Simulation summary

With HSE06, we obtain for RbNa2AsF6 (Fm-3m) a calculated band gap of 3.73 eV.
Calculations on C14H8N2Se3 (Pca21) (at 8 GPa) with r2SCAN+D3(BJ) (remark: doubtful: the cell isn't fully relaxed) yield a calculated band gap of 1.16 eV.
With PBEsol, we obtain for bismuth ferrite (BiFeO3) (R3c) (remark: not the ground state) a calculated band gap of 0.00 eV.
With LDA, we obtain for AlNi2B2 (Cmmm) a calculated band gap of 0.00 eV.
With TASK, we obtain for Ir7V (P-6m2) a calculated band gap of 0.00 eV.
With HSE06, we obtain for GaSiO3 (P-31m) (strained +1.5% in shear between [1-100] and [0001]) a calculated band gap of 5.40 eV.
Calculations on WTiSi2C4 (P3m1) (P3m1 order with 10% unlike pairs) with rSCAN yield a calculated band gap of 0.00 eV.
Calculations on Lu3Y5Sb8 (R-3m) with HSE06 yield a calculated band gap of 0.00 eV.
Calculations on VUC2 (Pnma) with HISS yield a calculated band gap of 0.00 eV.
With BEEF-vdW, we obtain for Ir2RbCs3Cl2Br10 (Pmm2) (under an applied pressure of 2 GPa) a calculated band gap of 0.00 eV.
With r2SCAN, we obtain for RhPd3La4 (P-1) (ordering with P1 symmetry, 25% of pairs unlike) a calculated band gap of 0.00 eV.
With optB88-vdW, we obtain for FeCuCaGe2 (I-4m2) ((001)-plane biaxial strain: -2.4%) (remark: not the ground state) a calculated band gap of 0.00 eV.
With HSE06, we obtain for InScAl2N4 (P3m1) a calculated band gap of 2.70 eV.
With HSE06, we obtain for TlErS2 (R-3m) (remark: doubtful) a calculated band gap of 1.92 eV.
Calculations on SrLaAlO4 (I4mm) with DSH yield a calculated band gap of 5.86 eV.
With HISS, we obtain for PtNi (P2/m) a calculated band gap of 0.00 eV. As measured, Pt0.5Ni0.5 (alloy, disordered fcc, Fm-3m) has a band gap of 0 eV (a metal, no gap).